Simulation summary

1. KRb3Pt2H4 in P-4m2, -2.4% uniaxial strain along [100]: DFT-PBEsol average volume per atom 25.1 Å^3/atom